Calculated properties

At the r²SCAN+rVV10 level, an isolated slab with 6 metal-atom layers built from bulk P42/nmc ZrO2 in the (110) orientation (Miller indices referred to a 3.6 × 3.6 × 5.2 Å cell, clean surface) (remark: not checked against measurements; it may have no barrier to the lower form; only metastable) shows a cation interlayer distance d_1,2, counted from the surface and averaged over the two sides of the slab of 2.604 Å, a cation interlayer distance d_2,3, counted from the surface and averaged over the two sides of the slab of 2.571 Å and a cation interlayer distance d_3,4, counted from the surface and averaged over the two sides of the slab of 2.562 Å.
At the r²SCAN+rVV10 level, an isolated slab with 5 metal-atom layers built from bulk P21/c HfO2 in the (-111) orientation (surface cell: 1 × 2, adsorbates: none) (remark: not checked against measurements) shows a cation interlayer distance d_1,2, counted from the surface and averaged over the two sides of the slab of 3.150 Å and a cation interlayer distance d_2,3, counted from the surface and averaged over the two sides of the slab of 3.140 Å.
At the r²SCAN+rVV10 level, a free-standing (111) film of 2 cation layers cut from monoclinic (P21/c) Hf0.5Zr0.5O2 (Hf and Zr in alternate planes, with 4 × (O replaced by 2 F) on each face per 49 Å² cell) (remark: not checked against measurements; it may have no barrier to the lower form; only metastable) shows an interlayer spacing between cation layers 1 and 2 (numbered from the surface with the higher vacuum level) of 2.836 Å.